| Compound | Space group | Method | Remark | net spin moment [Bohr magnetons per atom] |
|---|---|---|---|---|
| MgHfAl | P3 | r2SCAN | the magnetic order is undecided | 0.0 |
| ZrTi2Ni3As | Cmcm, orthorhombic | r2SCAN | - | 0.0 |
| Sc2Ir2B | P2/m, monoclinic | r2SCAN | - | 0.0 |
| barium disulfide | Pna21, orthorhombic | HSEsol | - | 0.0 |
| LaYC2 | Pmn21 | r2SCAN | the magnetic order is undecided | 0.0 |
| Mn3CuC | Pm-3m, cubic | r2SCAN | - | 0.0 |
| KNa2NiO2 | I4/mmm, tetragonal | r2SCAN | the magnetic order is undecided | 0.0 |
| BaGeO2(SO4) | P21/c, monoclinic | r2SCAN | - | 0.0 |
| lanthanum tantalum oxynitride | Pna21, orthorhombic | r2SCANh | - | 0.0 |
| α-lithium oxide | - | r2SCAN | - | 0.0 |
| Ba2AgC | Pbam, orthorhombic | r2SCAN | the magnetic order is undecided | 0.1 |
| ferric titanate | Cmc21, orthorhombic | r2SCAN+U | - | 0.0 |
| InHf3N5 | Cmcm, orthorhombic | r2SCAN | - | 0.0 |